Calculated properties

Compound; Symmetry; System; Theory; Formation energy [eV]
CdSiN2; Pna21; neutral vacant silicon site, Si-rich limit; DFT-r2SCAN; 10.12